Calculated properties

compound; case; theory; closest C···Ti contact, C of the molecule to Ti of the surface [angstrom]; closest O···Ti contact, O of the molecule to Ti of the surface [angstrom]; adsorption-induced elongation of the molecule's longest-stretched Mo-C bond [%]; Bader charge of the adsorbate [e]
clean TiN(100); Mo(CO)6 adsorbed, 1.16 nm² cell; r2SCAN+rVV10; 2.12; 2.11; 9; -1.31